Computed values

According to PW91, ordered Hf0.5Ti0.5C (P4/mmm, no. 123) has an atomic volume of 11.5 Å3/atom. At the PBE+D3(BJ) level, WReS2Se2 (P-6m2, no. 187) shows a mass density of 9.018 g/cm3, a mean nearest-neighbor separation of 2.473 angstrom, a lattice parameter along the a axis of 3.156 angstrom, a lattice parameter c of 12.64 angstrom and a mean Re-site bond distance (CN = 6) of 2.536 angstrom.